crystal	symmetry	case	theory	remark	result
thallium(III) selenide (Tl₂Se₃)	C2/c, #15	(111̄) surface plane, top layer Tl, then Tl and Se, from the bulk band edges	r2SCAN+rVV10	-	electron affinity (EA) 3.60 eV
α-gallium fluoride	-	zinc incorporated on the gallium sublattice	HSE	further charges may be stable	acceptor ionization energy (0/−) 1.87 eV; acceptor level (0/−) below E_c 5.88 eV
Ti₃Ta₃Si₄	Amm2, #38	(113) surface plane, top layer Ti, then 2 Si and, on the other side, top layer Ta, then Ti	r²SCAN	-	mean surface energy γ 2.38 J/m^2; mean tensile surface stress averaged over in-plane directions 2.1 N/m
wurtzite gallium nitride	-	cadmium–fluorine complex (Cd_Ga–Fᵢ)	HSE	Cd_Ga–F_i(+1) can rearrange into a lower defect; Cd_Ga–F_i can rearrange into a lower defect; F_i can rearrange into a lower defect	binding energy for Cd_Ga⁰ + Fᵢ⁺ ⇌ (Cd_Ga–Fᵢ)⁺ (positive if bound) 0.30 eV
BN	F-43m	C on B's site next to C on N's site	HSE	-	binding energy for C_B⁺ + C_N⁰ ⇌ (C_B–C_N)⁺ (positive if bound) 1.16 eV; binding energy for C_B⁺ + C_N⁻ ⇌ (C_B–C_N)⁰ (positive if bound) 2.07 eV
cubic indium phosphide	F4̄3m, #216	beryllium–zinc complex (Be_In–Zn_In)	HSE	-	binding energy for Be_In⁻ + Zn_In⁻ ⇌ (Be_In–Zn_In)²⁻ (positive if bound) -0.32 eV
rhombohedral perovskite lanthanum aluminate	-	chlorine incorporated on the oxygen sublattice, defect formation energy minimized over growth conditions	r2SCAN with HSE06 band edges	further charges may be stable	formation energy in the +1 charge state with the Fermi level at the valence band maximum -0.31 eV
Heusler YAu2In	Fm-3m	neutral In vacancy, In-rich	r²SCAN	ends as Au on In's site beside a vacancy of Au	E_f (unrelaxed) 1.82 eV
bridgmanite (magnesium metasilicate)	-	hydrogen in an interstitial position, defect formation energy minimized over growth conditions	r2SCAN with HSE06 band edges	-	formation energy in the +1 charge state with the Fermi level at the valence band maximum -1.49 eV; formation energy in the 0 charge state with the Fermi level at the valence band maximum 5.39 eV; formation energy in the -1 charge state with the Fermi level at the valence band maximum 10.56 eV
Y₂MnO₄(AsO₄)	I4̄m2, #119	(110) surface plane, top layer 2 O, then YAs, from the bulk band edges	r2SCAN+U	-	electron affinity (EA) 5.53 eV
Y3Ga5O12	Ia-3d	Zr on Y's site, in the growth that favours it most	r2SCAN with HSE06 band edges	further charges may be stable	defect formation energy E^f for a mid-gap Fermi level -0.41 eV
monoclinic gallium oxide	-	beryllium–lithium complex (Be_Ga–Li_Ga)	PBE0	the host may rearrange around Be_Ga–Li_Ga(+2)	binding energy for Be_Ga⁺ + Li_Ga⁺ ⇌ (Be_Ga–Li_Ga)²⁺ (positive if bound) 0.58 eV